DFT-PBEsol run on TiIrZn2 (space group P21/m), (001) surface, 10.0 Å film finished: surface energy σ = 1.48 J m⁻²
hybrid DFT (HSE06) run on I6 Mg2 Mn1, neutral vacancy on the magnesium sublattice in a sheet, periodic cell with 36 atoms finished: VBM depth below vacuum = 6.44 eV
hybrid DFT (HSE06) run on tetragonal C3A (space group I4/mmm), (101) slab, 10.8 Å thick film finished: surface energy σ = 0.95 J m⁻²
MS-B86bl run on In2Au2Sn3 (space group I4mm), Hg substituting for In (12-fold site), 1 in 10 (remark: doubtful: it includes the strain energy of another functional's geometry) finished: substitution energy E_sub = 0.05 eV